DFT results

Crystal & Symmetry & Case & Method & Remark & Result \\
\hline
bare monoclinic-phase HfO₂ (1̄11) substrate & - & C atom (bonded to 3 H and N; C-N 1.45 Å; one of 9 alike) of intact adsorbed Ta(NMe2)5, coverage 0.76 per nm² & PBEsol ΔSCF on r²SCAN+rVV10 geometries & its lab check passed, but had no case like this; partly dissociated, with a bond stretched by over 18% & binding energy E_b of the carbon 1s level with respect to the vacuum level of the surface without adsorbates (calibrated to one measured line) 290.78 eV \\
TaN & P-62m & Bi on N's site, rich limits set by the pure elements or spontaneous vacancies, ignoring other compounds & optB86b-vdW on r²SCAN geometries & not checked against measurements; may not be converged with the cell's size & heat of solution of bulk bismuth at the Ta-rich limit 10.13 eV; heat of solution of bulk bismuth at the N-rich limit 12.81 eV \\
O vacancy with added 2 H near the interface of SiO2 on relaxed Si0.25Ge0.75(001) & - & 0.0 Å into the amorphous SiO2 from interface 1 & TASK & one site in one model; shallow levels aren't counted & q (E_VBM ≤ E_F ≤ E_CBM, Si₀.₂₅Ge₀.₇₅) 0.00 e \\
AlH(CH₃)₂* → Al(CH₃)₂* + H* step on Al-terminated RuAl(100) at a CO precoverage of 11.2 nm⁻² & - & 1.07 nm² cell & harmonic transition-state theory on rev-vdW-DF2 & this method missed its lab check on clean surfaces' barriers; the layer rearranges into a higher form than its reference, and a lower one may exist; an adsorbed state may be short-lived; the surface itself rearranges & log10 of the reverse rate constant in s⁻¹ at 300 °C, per site at unit coverages 5.0 \\
β-Si3N4(0001) with 6.0 NH2 and 6.0 NH per nm² & - & band of the free N-H stretch of hydrogen-bonded NH2 bonded to Hf and Si (one mode per cell) at the reacting site after the step N-H* + HfBr4 → N-HfBr3* + HBr, 1.5 nm² cell & rev-vdW-DF2 & the product may have lower forms & avg. bond length (stretching bonds) 1.031 Å \\
single platinum atom on the (100) face of aluminum & - & - & RPBE & the same calculation in r2SCAN+rVV10 missed its lab check on barriers; the adatom is partly embedded, or the surface buckles under it & lowest-barrier direction's hop activation energy 1.961 eV \\
heavily doped InAs (F-43m) with 3.12% substitution of In by Pb ([Pb] = 5.6×10²⁰ cm⁻³) & - & periodic array of neutral dopants, at the undoped r2SCAN+rVV10 lattice & r²SCAN & not checked against measurements & average linear lattice strain if the cell were allowed to relax 0.249 %; ratio of linear lattice strain to dopant concentration, ε/N 4.48 Å³; calculated shift in band-gap energy when only the dopants' lattice strain is included -0.041 eV \\
Cl in the Cu (fcc) Σ27 (115)[11̄0] symmetric tilt grain boundary & - & substituting for Cu, 1.0 solute atoms per nm² & LAK + Landauer transport & the same calculation in r2SCAN missed its lab check on pure metals' clean boundaries; may depend on the cell's size; the solute changed the boundary's structure; may not be converged; the boundary changed form in its last relaxation & segregation-induced change in GB specific resistance 0.135 fΩ m²; resistance–area product (RA) 0.259 fΩ m²; average probability of electron reflection 22.6 %; ballistic Landauer conductance per unit area 0.8719 ×10¹⁵ S/m² \\